HSE06 hybrid DFT gives ordered FrI0.5Cl0.5 (No. 166) a theoretical direct band gap of 4.61 eV, a theoretical SOC-corrected band gap of 4.26 eV and a theoretical spin-orbit-corrected direct band-gap energy of 4.26 eV. r2SCAN meta-GGA gives Li2Sn(OH)6·2H2O (P21/c) a per-atom electron population of the occupied H(1s) states of 0.3 and a barycentre of the filled part of the H 1s band referenced to the valence band edge Ev of -5.38 eV. r2SCAN meta-GGA gives Ti3Mn4Ga (No. 123) a DOS at EF of 0.90 per eV per atom. r2SCAN meta-GGA predicts that BaSc2Pt9 (No. 166) has an optical absorption per unit volume of a small spherical particle in water between 400 and 700 nm of 13 μm²/μm³ and an optical absorption per unit volume of a small spherical particle in water between 700 and 1350 nm of 3.7 μm²/μm³.